First-principles data

We ran DFT (r2SCAN) on Zn2YGe (space group P4/mmm, tetragonal) (biaxially strained by +0.8% in the (001) plane) and found that its mean atomic volume is 18.8 Å³/atom.